We ran PET-OMat-S (machine-learned potential) on HfZrTi2Si4 (Pm, no. 6) and found that its G_VRH is 89.23 GPa and its polycrystalline Young's modulus (Hill) is 221.9 GPa.
When NaCoF4 (Pbcn, no. 60) is calculated with PBE+U, the maximum site-projected spin moment is 3.240 μB.
When a two-dimensional structure of CrMoO6 (biaxially strained in plane by +1%) is calculated with DFT (LDA), the orientationally averaged effective hole mass (harmonic average) is 1.121 m_0, the strain energy is 1.334 meV atom⁻¹ and the mean in-plane 2D stress (positive = tensile) is 1.249 N/m.
When WReS2Se2 (Pm, no. 6) (+1.5% isotropic strain within the (001) plane) is calculated with PBE+D3(BJ), the cell volume per atom is 18.7 Å³ per atom.
Experiment gives CoFe (Pm-3m) an ordered moment of 3.05 μB (ordered CsCl type, for Fe, approximate). When B2 CoFe (Pm-3m, no. 221) is calculated with DFT-r2SCAN, the density of states within about 0.2 eV of the Fermi energy is 0.358 states/eV per atom, the spin polarization near EF is -28.36 % and the maximum site-projected spin moment is 3.022 μB.
When MgSnZn4O6 (P3m1, no. 156) is calculated with DFT-PBEsol (remark: doubtful: it includes the strain energy of another functional's geometry), the E_f is -1.61 eV/atom.
When ordered Mg0.5Zn0.5O (R-3m, no. 166) (-1.5% isotropic strain within the (0001) plane) is calculated with DFT-r2SCAN, the cell volume per atom is 9.3 Å³ per atom.
When a two-dimensional structure of CuO (cell parameters taken from SnO) is calculated with DFT-PBEsol, the density of states within about 0.4 eV of the Fermi energy is 0.442 states/eV per atom.
We ran PET-OMAD-S+D3(BJ) (machine-learned potential) on SrLaGaO4 (I4mm, no. 107) (uniaxially strained by +2% along [110]) and found that its strain energy is 2.273 meV atom⁻¹ and its σ (uniaxial, tension positive) is 2.711 GPa.
We ran DFT-PBEsol on Ca3TiCBi2 (P-6m2, no. 187) (remark: doubtful: it includes the strain energy of another functional's geometry) and found that its E_f is -0.25 eV/atom.
We ran PBEsol+D3 on Zn3S2Se (P3m1, no. 156) (+3.6% isotropic strain within the (0001) plane) and found that its computed smallest direct gap is 1.238 eV.
When ordered GaP0.75Sb0.25 (Cm, no. 8) is calculated with PBE0+D3(BJ)-ATM, the computed band gap is 1.77 eV.